FeAlO3 (space group R3c) by r²SCAN → highest magnetic moment on any atom 3.77 μ_B, μ_0M_s 0.00 T, magnetic energy difference ΔE = E_other − EFM (lowest-energy other order) -213 meV per magnetic atom [experimental value: FeAlO3 (orthorhombic, Pna21): saturation moment per atom = 0.08 μB (powder, approximate, spontaneous magnetization per Fe)]
Cu6FeO8 (space group No. 225) by r²SCAN+U → incompressibility 152 GPa
As2O3 (arsenious oxide) (space group No. 4) by diffusion Monte Carlo on cohesion (with LDA's fixed nodes, against r²SCAN+rVV10) → change in cohesive energy on going from DFT to diffusion QMC -0.09 eV per atom
andalusite-type Al2GeO5 by r²SCAN → total magnetic moment per atom 0.0 μ_B/atom
Ga2Te2Se (space group No. 44) by r²SCAN+rVV10 → total magnetic moment per atom 0.0 μ_B/atom
Mo3Ir(100) surface (space group No. 223) by r²SCAN → surface energy per unit area 3.0 J/m2
FeNi3Al2 (space group No. 164) by r²SCAN → highest magnetic moment on any atom 3.06 μ_B, μ_0M_s 0.00 T, absolute value of the spin polarization at EF 0.00 %, magnetic energy difference ΔE = E_other − EFM (lowest-energy other order) -43 meV per magnetic atom
Fe13Ge2(31-3) surface (space group No. 12) by r²SCAN → E_vac − EF 4.7 eV
Ag2CdSiTeSe3 (space group No. 8) by r²SCAN+rVV10 → incompressibility 48 GPa
Al2SiTe(101) surface (space group No. 122) by r²SCAN+rVV10 (remark: may be polar) → surface energy per unit area 0.9 J/m2
MnCoGa (space group No. 156) by r²SCAN → incompressibility 132 GPa
In2GeTe (space group I-42d) by QSGW with the vertex → quasiparticle band gap from QSGW including vertex corrections 0.57 eV, minimum direct band gap from QSGW with vertex corrections 0.57 eV
K3AuSn4 (space group No. 59) by r²SCAN → total magnetic moment per atom 0.0 μ_B/atom
HfTa3N6 (space group P21/m) by r²SCAN → calculated Eg 0.0 eV
KI (space group Fm-3m) by r²SCAN+rVV10 → mass per unit volume 3.21 g/cc, ΔE vs. competing phases -277 meV atom⁻¹, energy of cohesion 2.88 eV per atom [experimental value: density = 3.13 g/cm³ (cubic, specific gravity), cohesive energy = 2.7 eV per atom]
InSiS3 (space group No. 162) by r²SCAN+rVV10 → mass per unit volume 3.63 g/cc, ΔE vs. competing phases -1 meV atom⁻¹, energy of cohesion 4.07 eV per atom
Co5Ir3 (space group C2/c) by r²SCAN → highest magnetic moment on any atom 2.01 μ_B, μ_0M_s 1.29 T, absolute value of the spin polarization at EF 24 %, magnetic energy difference ΔE = E_other − EFM (lowest-energy other order) 86 meV per magnetic atom
Fe7Ge4 (space group No. 63) by r²SCAN → formation energy per atom 0.0 eV per atom
Nb5C2 (space group No. 15) by r²SCAN → formation energy per atom -0.4 eV per atom
Mn5FeCo6 (space group No. 65) by r²SCAN → volume expansion upon N insertion 12.1 %, mean binding energy of nitrogen atoms in the host's interstices 0.42 eV, nitrogen atoms accommodated per host formula unit 2, energy above the convex hull of competing phases when fully loaded with nitrogen 129 meV atom⁻¹, abs(ΔV)/number of N atoms inserted 8.33 Å^3
Ti3Be2Si3 (space group No. 63) by r²SCAN → formation energy per atom -0.6 eV per atom
ordered GeTe0.5S0.5 (space group No. 11) by HSE06 → calculated Eg 0.9 eV
Pr2Mn3CoGe4 (space group No. 115) by PBEsol → G 68 GPa, modulus of elasticity in tension 171 GPa
Sc2IrO6 (space group No. 150) by HSE06 → calculated minimum vertical gap between the valence and conduction bands 2.07 eV, mass per unit volume 6.00 g/cc, ΔE vs. competing phases 72 meV atom⁻¹